At the LAK on r²SCAN geometries level, a Ga atom (bonded to 5 O; 2.59 Å from the defect) at interstitial H (charge +1; as a hydroxyl; nearest metals Zn at 2.4 Å, Ga at 2.6 Å, Ga at 2.6 Å, Zn at 2.8 Å and Zn at 2.8 Å) in amorphous Ga-Zn mixed oxide with a molar Ga-to-Zn ratio of 5:1 (remark: such values missed their lab check; a learned potential made the glass) shows a ⁷¹Ga QCC (C_Q) of -16.7 MHz.
At the DD-r²SCAN level, a Te-on-O substitution in monoclinic zirconia in P2_1/c, No. 14 (3-fold Zr-coordinated O site, mean distance 2.09 Å, total magnetic moment 1 μB for q = +3 and 0 μB for q = +2, metastable configuration for q = +3) (remark: it has rearranged away from the named sites; one charge is never the lowest (negative U); the host also self-traps holes; such values missed their lab check) shows a vertical optical emission energy, defect to valence band, charge +2 before capture of 1.42 eV and a vertical excitation energy from the VBM to the defect level, initial charge state +3 of 3.32 eV.
According to HSE06-D3(BJ)//r²SCAN+rVV10, the reaction C-H* + RuO4 → C-(RuO4·H)* at a full inhibitor layer of butyltrihydroxysilane (bound by Si(nBu)(OH)3 → SiC4H11O3* + H*; 2.8 per nm²), less one molecule per cell, on methylated amorphous SiO2 with 2.8 Si-CH3/nm² and 1.4 OH/nm² (model of SiOCH) (slab cell with a surface area of 1.45 nm²) (remark: not checked against measurements; one patch of a glass that a learned potential made; the slab may have a lower form) has a ΔE, separated reactants → adsorbed products of -1.87 eV.
At the DFT-PBEsol level, interstitial Ag (Ag_i) diffusion in β-silicon nitride in P6_3/m, No. 176 (path: the lowest for long-range travel along one line, charge 0) (remark: the supercell may bias an open shell's anisotropy; not checked against measurements) shows a lowest eigenvalue of the saddle-point elastic dipole tensor relative to the orientation-averaged ground state (positive for lattice expansion) of -0.7 eV, an intermediate principal component of the activation elastic dipole, saddle point minus orientation-averaged ground state (positive if it expands the crystal) of 0.3 eV and a max. principal value of the migration dipole tensor, transition state minus orientational average of the ground state (> 0 for expansion) of 0.3 eV.
At the r²SCAN+rVV10//rev-vdW-DF2 level, the surface reaction RuO3(OH)(ads) + H(ads) → RuO3(ads) + H2O(ads) on Ru(10-11) (remark: the same calculation in rev-vdW-DF2 missed its lab check; a bond is so stretched that an adsorbate may be little more than its pieces; the saddle is only one stage's, and another may be higher; the barrier may be far too high, as the path may not begin at the reactant's lowest pose; the path may not begin at the reactant's pose; DFT didn't follow the whole path) shows an ETS − EIS, with the reactants adsorbed separately as the initial state of 1.31 eV.
At the DFT-r2SCAN level, silicon in Fd-3m, No. 227 (under uniaxial compression along [111], all other stress components relaxed) shows an interatomic distance of the Si-Si neighbours stretched most by the load at 10% strain in compression of 2.338 Å, an interatomic distance of the Si-Si neighbours stretched most by the load at 12% strain in compression of 2.336 Å, an interatomic distance of the Si-Si neighbours stretched most by the load at 14% strain in compression of 2.333 Å, an interatomic distance of the Si-Si neighbours stretched most by the load at 16% strain in compression of 2.332 Å, an interatomic distance of the Si-Si neighbours stretched most by the load at 18% strain in compression of 2.332 Å and an interatomic distance of the Si-Si neighbours stretched most by the load at 19.4% strain in compression of 2.334 Å.
At the rev-vdW-DF2//r²SCAN+rVV10 level, the reaction Pb (adatom) + Si (top layer) → Pb (top layer) + Si (adatom) (an adatom's exchange into the top layer) on clean (001) surface of silicon with 2×1 periodicity (lateral cell area of 2.36 nm²) (remark: not checked against measurements) shows a reaction energy (negative = exothermic) of 0.33 eV.
At the HSE06 on r²SCAN+rVV10 geometries level, polar orthorhombic (Pca21) ZrO2 with Ge on 6.25% of the cation sites ((001) film with εxx = εyy = 0% in the film plane, one Zr30Ge2O64 SQS supercell, homogeneous reversal via space group Pbcm, O atoms traversing the cation planes) (remark: not checked against measurements) shows a barrier height for polarization switching of 194.4 meV per formula unit.
At the harmonic transition-state theory on rev-vdW-DF2 level, the reaction TiH(NH)F* → TiHF* + NH* on N/Ti-terminated TiN(100) (remark: this method missed its lab check on barriers; the saddle has no imaginary mode on a rigid slab) shows a log₁₀ of the forward rate constant kf (s⁻¹) at 200 °C of -14.8, a log₁₀ of the forward rate constant kf (s⁻¹) at 300 °C of -9.9, a log₁₀ of the forward rate constant kf (s⁻¹) at 400 °C of -6.5 and a log10 of the reverse rate coefficient in s⁻¹ per surface site at 300 °C, for unit coverages of the reacting species of 8.6.
According to RPBE//rev-vdW-DF2, Rh(PF3)4/Rh(111) (remark: the same calculation in rev-vdW-DF2 missed its lab check; some starts fell apart, so it may be short-lived) has a formation energy relative to Rh(s), HF(g), PH3(g) and H2(g) of -4.98 eV.
According to PBE0-D3(BJ)//ωB97X-D3(BJ), the gas-phase dissociative electron attachment e⁻ + Pd(allyl)(OH) → Pd(allyl) + OH⁻ (remark: not checked against measurements) has a thermodynamic threshold energy at 0 K of 1.72 eV.
According to HSE06 on r²SCAN+rVV10 geometries, antipolar orthorhombic (Pbca) HfO2 (stress-free) has a calculated Eg of 6.07 eV.
According to HISS, oxygen vacancy (V_O) in amorphous InGaZnO4 quenched at 270 K/ps (EF at the CBM, referenced to ½O2) (remark: a learned potential made the glass; not checked against measurements) has a σ of the defect formation energy E^f over all sampled sites for q = +2 of 0.79 eV.
According to RPBE//rev-vdW-DF2, the reaction Al(Me-amd)(C2H5)2* → Al(C2H5)2* + Me-amd* on Al-terminated RuAl(100) (Me-amd: N,N'-dimethylacetamidinate) has a forward barrier Ea,fwd, referenced to the adsorbed reactant of 0.38 eV and a transition-state energy referenced to the vapour-phase reactant of 0.45 eV.
At the ωB97X-D3(BJ) level, gaseous GeCl2(OMe2) (name: dichloro(dimethyl ether)germanium) shows a shortest centre–ligand Ge–Cl bond distance of 2.211 Å, a max. central atom-ligand distance d(Ge-Cl) of 2.228 Å, a Ge–O distance of 2.195 Å, a Cl–Ge–Cl angle of 99 deg, a Cl-Ge-O bond angle (min.) of 89 deg and a maximum Cl–Ge–O valence angle of 92 deg.
At the DFT-HSE06 level, Nb substituting for Hf in a Ti3AlC(001)/monoclinic HfO2(001)/Ti3AlC(001) stack (interface 1, 2.2 Å from the electrode's outermost plane, site with 6 O neighbours, 7.5×10¹³ per cm²) (remark: one site in one model; run without spin; a hybrid's energy for a metal is a doubtful reference; not checked against measurements) shows a formation energy at the electrode's Fermi level (against bcc Nb and hcp Hf) of 2.38 eV.
At the rev-vdW-DF2 level, the surface reaction CH2NCH2(ads) + O(ads) → CH2NCH(ads) + OH(ads) on Cu(111) (remark: not checked against measurements) shows a ΔE_rxn (species adsorbed separately) of 0.06 eV.
At the r²SCAN+rVV10 level, (dimethylamino)trimethylsilane adsorbed on bare Pt(111) (1.07 nm² cell) (remark: its electronic state is in doubt) shows a shift in the slab cell's dipole moment caused by adsorption (positive end towards vacuum counted as positive) of 0.95 e Å, a ΔΦ of -1.61 eV, a ZPE correction to the adsorption energy of 0.01 eV and a ΔS_ads^harm at 250 °C, 1 bar of -202 J/(mol K).
According to DFT-PBEsol, Ti doping on the Al site in an amorphous Al2O3 capacitor stack with Mo(110) electrodes on both sides (interface 1, 2.6 Å from the electrode's outermost plane, site with 4 O neighbours, 8.9×10¹³ per cm²) (remark: one site in one model; another form of the defect shifts it differently; only its sign was checked against measurements) has a ΔΦe, positive for increasing effective work function of -0.11 eV.
According to harmonic transition-state theory on optB88-vdW//rev-vdW-DF2, the decomposition of surface-bound Al(CH3CH(CH2)CH3)(Me-amd) to adsorbed Al(CH3CH(CH2)CH3) and adsorbed N,N'-dimethylacetamidinate on the Al/Sc-terminated (111) face of Al3Sc (Me-amd: N,N'-dimethylacetamidinate) (remark: the same calculation in rev-vdW-DF2 missed its lab check on barriers; DFT didn't follow the whole path) has a log₁₀ of the forward rate constant kf (s⁻¹) at 200 °C of 7.4, a log₁₀ of the forward rate constant kf (s⁻¹) at 300 °C of 8.1, a log₁₀ of the forward rate constant kf (s⁻¹) at 400 °C of 8.6 and a log10 of the reverse rate coefficient in s⁻¹ per surface site at 300 °C, for unit coverages of the reacting species of 9.5.
According to r²SCAN+rVV10, the reaction H(g) → H(surface) on initially bare wurtzite ZnO(10-10), after adsorbing 6.0 H per nm² (1.34 nm² cell) (remark: not checked against measurements) has a mean differential reaction energy over the range from zero to this coverage of -2.57 eV.
According to r²SCAN+rVV10, a shorted capacitor of tetragonal (P4mm) BaTiO3 (001) between TiC(001) electrodes (16 cation planes thick, ending in TiO2 below and BaO above, rock-salt TiC strained to fit the film, abrupt single-domain model, polarized away from the top interface, planes counted from the interface that the polarization points away from) (remark: not checked against measurements; the electrode is strained by up to 8.2%) has an average Bader charge of the cations in cation plane 1 of 1.50 e, an average Bader charge of the cations in cation plane 2 of 2.27 e, an average Bader charge of the cations in cation plane 3 of 1.56 e, an average Bader charge of the cations in cation plane 4 of 2.28 e, an average Bader charge of the cations in cation plane 5 of 1.56 e and an average Bader charge of the cations in cation plane 6 of 2.28 e.
At the r²SCAN with HSE06 band edges level, an O-on-As substitution in cubic boron arsenide (remark: such peaks were too low in GaN; this method missed its lab check on levels) shows a photoluminescence peak energy for radiative recombination of a valence-band hole with the defect in charge state -1 of 0.98 eV.
According to B2GP-PLYP-D3(BJ)//ωB97X-D3(BJ), the unimolecular decomposition of SnBr2(g) to SnBr(g) and Br(g) (remark: not checked against measurements) has a bond dissociation energy D_0 of 3.36 eV.
According to ωB97M-V//ωB97X-D3(BJ), the gas-phase ion-pair formation e⁻ + MoCp(allyl)(CO)2 → MoCp(CO)2⁺ + allyl⁻ + e⁻ (remark: not checked against measurements; a ground state's spin is unsure) has a thermodynamic threshold energy at 0 K of 9.66 eV.
At the PBE0-D3(BJ)/SMD//B3LYP-D4 with no outer waters level, ligand substitution in water ([Au(H2O)2]⁺ + C6H5N3 ⇄ [Au(C6H5N3)(H2O)]⁺ + H2O) (ligand, in any protonation state: benzotriazole) (remark: the same calculation in ωB97M-V/SMD missed its lab check; the method's mean absolute error on like measurements is 8.8 log units) shows a decadic logarithm of the complexation constant at 25 °C of 11.1.
According to LDA on r²SCAN geometries, slip by 1/6[11-2] on the (111) plane in zinc selenide in F-43m, No. 216 (twinning GSFE path, glide set, starting from a crystal with an intrinsic stacking fault on the adjacent plane) (remark: not checked against measurements) has a γ_usf above the defect-free crystal, relaxed only along the plane normal of 832 mJ/m² and a generalized stacking fault energy (GSFE) at the end of the slip path, referenced to the perfect crystal, relaxed only normal to the fault plane of 21.5 mJ/m².
At the optB86b-vdW on r²SCAN geometries level, Au impurity in tantalum disilicide in P6_222, No. 180 (element-rich limits at μi = μi(pure element) or where a vacancy formation energy reaches zero, other compounds neglected) (remark: not checked against measurements) shows a Q_int (equilibrium, Ta-rich, from the most stable site) of 4.95 eV and a Q_int (equilibrium, Si-rich, from the most stable site) of 4.27 eV.
According to B2GP-PLYP-D3(BJ)//ωB97X-D3(BJ), dissociative electron ionisation of an isolated SiFBr3 molecule into SiFBr2⁺, atomic bromine and 2 outgoing electrons (remark: not checked against measurements) has a thermodynamic threshold energy at 0 K of 11.76 eV.
According to r²SCAN+rVV10, the reaction Si-OH + H2 → Si-H + H2O of one molecule with one Si-OH bond in amorphous SiO2 containing one OH for every six silicon atoms (simulated as Si36O75H6) (at one 1.62 Å bond picked for a low transition state, with the attacked Si bonded to 4 O, and the leaving O to 1 H and 1 Si at an angle of 114° to the bond, in the product) (remark: the glass is a bond-switching model) has a distance from the molecule-derived attacking H to the attacked Si site of 1.47 Å.
At the RPBE//rev-vdW-DF2 level, the reaction WOCl4(g) + 4 SiH2Cl2(g) → WSi2(s) + SiCl4(g) + SiCl3OH(g) + H2(g) + 5 HCl(g) (remark: this method missed its lab check, putting depositions too far uphill) shows an electronic reaction energy ΔEr of 0.41 eV, a reaction Gibbs energy at 200 °C with all gaseous species at partial pressures of 1 bar of -1.09 eV, a reaction Gibbs energy at 300 °C with all gaseous species at partial pressures of 1 bar of -1.39 eV and a reaction Gibbs energy at 400 °C with all gaseous species at partial pressures of 1 bar of -1.70 eV.
According to PBEsol on r²SCAN+rVV10 geometries, a SrTiO3/BaTiO3 superlattice (perovskite structure, (110) orientation) (1 and 3 cation planes in turn, stress-free, space group Pm, pseudocubic axes a ≤ b) (remark: not checked against measurements) has an avg. Ba Born effective charge (BEC, aa component) of 2.78 e, a site-averaged b-axis Born effective charge of barium of 2.78 e, a Born effective charge along c averaged over all Ba ions of 2.78 e, an avg. Sr Born effective charge (BEC, aa component) of 2.62 e, a site-averaged b-axis Born effective charge of strontium of 2.62 e and a Born effective charge along c averaged over all Sr ions of 2.57 e.